Calculations on hexagonal CsAlSiO4 (P63, No. 173) with r2SCAN yield a density of 3.69 g/cm³, an energy above competing phases of 23 meV/atom and a cohesive energy of 5.90 eV/atom. Calculations on tetragonal Pt3Ga2Ge5 (I4/mmm, No. 139) with r2SCAN yield a density of 10.36 g/cm³, an energy above competing phases of 146 meV/atom, a cohesive energy of 4.46 eV/atom and a states at Fermi level of 0.33 per eV per atom.